Calculated properties

At the RPBE ΔSCF on r²SCAN+rVV10 geometries level, a surface Ru atom (bonded to H and 9 Ru; 1.2 Å below the adsorbate-free surface's top heavy atom; one of 2 alike) beside intact adsorbed SiMe3(NHSiMe3) on O-precovered Ru(0001) (0.25 ML, hcp sites, 2×2) (θ = 0.99 nm⁻²) (remark: its lab check passed, but had no case like this) shows a Ru 3d5/2 BE (vs. E_F, one-point calibration to experiment) of 279.60 eV and a binding energy offset of the ruthenium 3d5/2 photoemission peak from the substrate's own peak of -0.40 eV. According to PBEsol ΔSCF on r²SCAN+rVV10 geometries, a surface Ru atom (bonded to 6 Al and 4 Ru, and to Ti of the adsorbate; 0.1 Å below the adsorbate-free surface's top heavy atom) beside intact adsorbed TiBr4 on bare RuAl(110) (coverage 1.00 per nm²) (remark: its lab check passed, but had no case like this; partly dissociated, with a bond stretched by over 18%; its calibration, in a metal, may not carry over; at best metastable, as a reacted form is lower) has a Ru 3d5/2 BE (vs. E_F, one-point calibration to experiment) of 279.15 eV.